Computed values

We ran rev-vdW-DF2 on the reaction Ru(cyclo[CH2CHCHCHCHCH])(C6H6)* → Ru(C6H6)* + cyclo[CH2CHCHCHCHCH]* on Ru(10-11) and found that its d$_{TS}$(Ru-C), breaking bond is 2.41 Å, its magnitude of the imaginary frequency at the transition state in the rigid-slab approximation is 79 cm⁻¹, its transition-state net Bader charge of the adsorbate is -0.77 e and its zero-point vibrational energy correction to the forward reaction barrier is -0.05 eV.